Simulation summary

1. Nb6Mo5Al intermetallic [#71], (001) surface plane, film thickness 13.6 Å: HSE06 workfunction 4.79 eV
2. CaPd2InGa [P4/nmm], (100) surface, 4.3 Å film: PBEsol (remark: doubtful) workfunction 3.87 eV
3. MgIn4Ga4 intermetallic [#139], (001) surface plane, film thickness 4.7 Å: PBEsol workfunction 4.28 eV
4. V2WSi2 (vanadium tungsten silicide) [#127], (100) surface plane, film thickness 12.9 Å: N12 workfunction 4.41 eV
5. Ti4CoSn intermetallic [#124], (101) surface plane, film thickness 4.0 Å: r2SCAN+rVV10 workfunction 4.21 eV
6. CaPd2Sn intermetallic [#59], (001) surface plane, film thickness 10.6 Å: PBEsol workfunction 2.97 eV
7. Ru5PdGa6 intermetallic [#71], (001) surface plane, film thickness 6.4 Å: HSE06 workfunction 4.77 eV
8. PaO2 (protactinium oxide) [#225], (110) surface plane, film thickness 5.7 Å: PBEsol workfunction 2.07 eV
9. LaNiAgSi2 [P4/nmm], (100) surface, 6.3 Å film: PBEsol workfunction 3.94 eV
10. ScSnO2 (scandium tin oxide) [#166], (11-20) surface plane, film thickness 8.0 Å: PBEsol (remark: doubtful) workfunction 3.42 eV
11. Hf2Si (hafnium silicide), thin film exposing the (100) face, thickness ≈ 10 Å: WC workfunction 3.12 eV
12. YScCu intermetallic [#129], (101) surface plane, film thickness 11.1 Å: PBEsol workfunction 2.83 eV
13. Nb5VW4 intermetallic [#123], (101) surface plane, film thickness 12.5 Å: PBEsol workfunction 3.92 eV
14. Zr4CuGa intermetallic [#124], (101) surface plane, film thickness 8.1 Å: r2SCAN+rVV10 workfunction 3.61 eV
15. Co2PdNi2 intermetallic [#139], (101) surface plane, film thickness 10.0 Å: r2SCAN workfunction 4.47 eV
16. Mg5AgSn4 intermetallic [#123], (110) surface plane, film thickness 4.7 Å: WC workfunction 4.12 eV